RbNiPuSe3 (P21/m) by r2SCAN+rVV10 => Ni 3d contribution to N(EF) in states per eV per Ni atom 0.69, Pu 6d contribution to N(EF) in states per eV per Pu atom 0.061, Pu 5f contribution to N(EF) in states per eV per Pu atom 2.81, Se 4p contribution to N(EF) in states per eV per Se atom 0.080
HfPt6Zn (P4/mmm) by r2SCAN meta-GGA => Hf 5d contribution to N(EF) in states per eV per Hf atom 0.15, Pt 5d contribution to N(EF) in states per eV per Pt atom 0.78, Zn 3d contribution to N(EF) in states per eV per Zn atom 0.007
Mo2CoPt (Pmm2) by r2SCAN meta-GGA => Mo 4d contribution to N(EF) in states per eV per Mo atom 0.51, Co 3d contribution to N(EF) in states per eV per Co atom 0.44, Pt 5d contribution to N(EF) in states per eV per Pt atom 0.18
La2Ni4As3P (P-4m2) by r2SCAN meta-GGA => La 5d contribution to N(EF) in states per eV per La atom 0.27, La 4f contribution to N(EF) in states per eV per La atom 0.073, Ni 3d contribution to N(EF) in states per eV per Ni atom 0.52, As 4s contribution to N(EF) in states per eV per As atom 0.020, As 4p contribution to N(EF) in states per eV per As atom 0.26, P 3p contribution to N(EF) in states per eV per P atom 0.19